First-principles data

| formula | space group | theory | bulk modulus [GPa] |
|---|---|---|---|
| CaSrCs2Br6 | Fm-3m, No. 225 | PET-MAD-S 1.6 (machine-learned potential) | 20 |
| Al2In2CaBaTe8 | P422, No. 89 | MACE-MPA-0 (machine-learned potential) | 20 |
| CdNSe3 | R-3 | rVV10 | 41 |
| Hg6CdSe5Te2 | R3m, No. 160 | SevenNet-l3i5 (machine-learned potential) | 39 |
| MoWHfTa | F-43m, No. 216 | PET-OMat-S (machine-learned potential) | 192 |
| La2Al2Se3S | Cm | PET-OMat-S+D3(BJ) (machine-learned potential) | 64 |
| Pd9In2Sn | P-3m1 | HISS | 160 |
| Ni3ZnY2 | R-3m, No. 166 | PET-OMat-S (machine-learned potential) | 102 |